{"compound": "hafnium manganese oxide HfMnO4", "space_group": "P2/c, No. 13", "system": "(010) surface plane, 5.1 Å film", "method": "HISS", "remark": "not the ground state", "ionisation energy [eV]": 9.23}
{"compound": "magnesium cadmium mercury sulfide MgCdHg3S5", "space_group": "R3m, No. 160", "system": "(11-20) surface plane, 6.2 Å film", "method": "HSE06", "ionisation energy [eV]": 6.27}
{"compound": "K2HgSeTe", "space_group": "P21/m, No. 11", "system": "(010) surface plane, 9.1 Å film", "method": "HISS+SOC", "ionisation energy [eV]": 5.21}
{"compound": "GaAlP2", "space_group": "R-3m", "system": "(11-20) surface, 9.6 Å film", "method": "HSE03", "ionisation energy [eV]": 5.47}
{"compound": "MgAgCl3", "space_group": "P-31m", "system": "(10-10) surface, 22.7 Å film", "method": "r2SCAN", "ionisation energy [eV]": 7.50}
{"compound": "CaO2", "space_group": "C2/c", "system": "(010) surface, 5.3 Å film", "method": "WC", "ionisation energy [eV]": 2.77}
{"compound": "Cs2PoAt6", "space_group": "Fm-3m, No. 225", "system": "(111) surface plane, 13.8 Å film", "method": "HSE06", "ionisation energy [eV]": 5.97}
{"compound": "hafnium tin sulfide HfSnS4", "space_group": "C2/c, No. 15", "system": "2D sheet, 1 layer", "method": "rVV10", "ionisation energy [eV]": 6.86}
{"compound": "RbK2H2F", "space_group": "I4/mmm, No. 139", "system": "(110) surface plane, 5.6 Å film", "method": "LDA", "ionisation energy [eV]": 3.53}
{"compound": "RbCaCO3F", "space_group": "P-6m2, No. 187", "system": "(11-20) surface plane, 5.1 Å film", "method": "r2SCAN+D3(BJ)-ATM", "ionisation energy [eV]": 5.79}
{"compound": "potassium titanium fluoride K2TiF5", "space_group": "Immm, No. 71", "system": "(100) surface plane, 6.0 Å film", "method": "PBEsol", "ionisation energy [eV]": 1.64}
{"compound": "Ge2SnF8", "space_group": "C2/m", "system": "sheet, 3 layers", "method": "r2SCAN+rVV10", "ionisation energy [eV]": 7.36}
{"compound": "Sr3BeN2O", "space_group": "P4/mmm", "system": "(110) surface, 13.2 Å film", "method": "PBEsol", "ionisation energy [eV]": 2.86}
{"compound": "silver antimony sulfide (AgSbS2)", "space_group": "Pnma, No. 62", "system": "(100) surface plane, 9.3 Å film", "method": "r2SCAN", "ionisation energy [eV]": 5.75}
{"compound": "rubidium lithium selenide RbLiSe", "space_group": "P4/nmm, No. 129", "system": "(100) surface plane, 16.0 Å film", "method": "PBEsol", "ionisation energy [eV]": 3.98}
{"compound": "In3Ga3STe5", "space_group": "Cm", "system": "sheet, 2 layers", "method": "LDA", "remark": "doubtful", "ionisation energy [eV]": 5.17}
{"compound": "NbSe2IBr", "space_group": "P-1, No. 2", "system": "2D sheet, 2 layers", "method": "rVV10", "ionisation energy [eV]": 5.24}
{"compound": "ordered Rb0.8K0.2F", "space_group": "I4/m, No. 87", "system": "(001) surface plane, 11.1 Å film", "method": "SCAN+rVV10", "ionisation energy [eV]": 6.11}
{"compound": "Cu2SiSeTe2", "space_group": "Cmc21, No. 36", "system": "(010) surface plane, 10.5 Å film", "method": "HSE06", "ionisation energy [eV]": 5.26}
{"compound": "palladium chromium oxide PdCrO4", "space_group": "I41md, No. 109", "system": "(110) surface plane, 8.9 Å film", "method": "HSE06", "ionisation energy [eV]": 7.84}
{"compound": "SrLaAuSTe2", "space_group": "Cmcm, No. 63", "system": "(010) surface plane, 21.6 Å film", "method": "r2SCAN", "ionisation energy [eV]": 3.83}
{"compound": "Al3B2As5", "space_group": "R3m, No. 160", "system": "(11-20) surface plane, 3.7 Å film", "method": "PBEsol", "ionisation energy [eV]": 5.41}
{"compound": "zinc metatitanate (ZnTiO3)", "space_group": "Cmc21, No. 36", "system": "(010) surface plane, 13.7 Å film", "method": "OFR2", "ionisation energy [eV]": 5.90}
{"compound": "In3P2As", "space_group": "C2", "system": "(100) surface, 6.3 Å film", "method": "HSEsol", "ionisation energy [eV]": 5.56}
{"compound": "potassium cyanide (KCN)", "space_group": "Pmmn, No. 59", "system": "(001) surface plane, 5.3 Å film", "method": "PBEsol+D3(BJ)", "ionisation energy [eV]": 6.30}
{"compound": "IrSbAs", "space_group": "P21/c", "system": "(100) surface, 11.6 Å film", "method": "PBEsol", "ionisation energy [eV]": 4.76}
{"compound": "ordered Mg0.5Hg0.5I", "system": "(11-20) thin film, about 8 Å thick (on the ordered crystal's own axes), with Cl for the outermost I", "method": "r2SCAN+D3(BJ)", "ionisation energy [eV]": 5.39}
{"compound": "titanium platinum selenide TiPtSe4", "system": "2D sheet", "method": "vdW-DF-cx", "ionisation energy [eV]": 5.44}
{"compound": "francium lutetium sulfide FrLuS2", "space_group": "P63/mmc, No. 194", "system": "(11-20) surface plane, 7.9 Å film", "method": "r2SCAN", "ionisation energy [eV]": 4.28}
{"compound": "iridium tetrafluoride (IrF4)", "space_group": "Fdd2, No. 43", "system": "(100) surface plane, 14.0 Å film", "method": "LDA", "ionisation energy [eV]": 7.35}
{"compound": "potassium bismuth selenide KBiSe2", "space_group": "R3m, No. 160", "system": "(11-20) surface plane, 8.4 Å film", "method": "r2SCAN", "ionisation energy [eV]": 4.67}
{"compound": "brannerite-type UTi2O6", "system": "(010) surface plane, 7.5 Å film", "method": "EV93", "ionisation energy [eV]": 3.28}